DFT results

Within BLYP, rock-salt EuS is found to have a total magnetic moment per atom of 3.50 Bohr magnetons per atom. As measured, it has a saturation moment per atom of 3.5 μB (NaCl type, low temperature).

Within vdW-DF3-opt2, CeCoIn₅ [P4/mmm, No. 123] is found to have a total magnetic moment per atom of 0.13 Bohr magnetons per atom.

cubanite (CuFe2S3) [Pnma] was studied in PBE0 (remark: in its own antiferromagnetic order), where its total magnetic moment per atom equals 0.00 Bohr magnetons per atom.

K₃Cr₂P₃S₁₂ [P2₁/c, No. 14] was studied in BLYP (remark: it relaxed far from the starting structure; in its own antiferromagnetic order), where its total magnetic moment per atom equals 0.00 Bohr magnetons per atom.

CoTa₂O₆ [P4₂/mnm, No. 136] was studied in PBE0 (remark: in its own antiferromagnetic order), where its total magnetic moment per atom equals 0.00 Bohr magnetons per atom.

Within DFT-HSE06, LiNiPO₄ [Pnma, No. 62] (remark: in its own antiferromagnetic order) is found to have a total magnetic moment per atom of 0.00 Bohr magnetons per atom.

FePS₃ [C2/m, No. 12] was studied in PBE+U (remark: in its own antiferromagnetic order), where its total magnetic moment per atom equals 0.00 Bohr magnetons per atom.

Within rev-vdW-DF2, filled skutterudite LaRu₄P₁₂ is found to have a total magnetic moment per atom of 0.00 Bohr magnetons per atom.

LiGdF₄ [I4₁/a, No. 88] was studied in LAK (remark: in its own antiferromagnetic order), where its total magnetic moment per atom equals 0.00 Bohr magnetons per atom.

Within optB86b-vdW, PrNi5 [P6/mmm] (remark: 4f moments left out) is found to have a total magnetic moment per atom of 0.23 Bohr magnetons per atom.

Within DFT-HSE06, Fe3Al [Fm-3m] is found to have a total magnetic moment per atom of 2.19 Bohr magnetons per atom. Measurements on it find a saturation moment per atom of 1.3 μB.

Within revTPSS, Co₂Al₅ [P6₃/mmc, No. 194] is found to have a total magnetic moment per atom of 0.00 Bohr magnetons per atom.